Within r2SCAN meta-GGA, a neutral Se-on-Mo antisite in WMoS2Se2 (P3m1) (under -1.5% of biaxial strain in the (0001) plane, 24-atom cell, from the pure elements) (remark: doubtful: it includes the strain energy of another functional's geometry) is found to have an E_form of 6.73 eV.